[rev-vdW-DF2] elementary step CH₂CHC* + * → CHCHC* + H* on Ru(101̄5) (remark: not checked against measurements): reaction energy (each species adsorbed separately) = -0.27 eV
[rev-vdW-DF2] surface reaction between Al(CH₃)₂* and MoO₂Cl₂* giving Al(CH₃)₂Cl* and MoO₂Cl* on molybdenum (321) (remark: this method puts whole depositions too far uphill): reaction energy (each species adsorbed separately) = 0.00 eV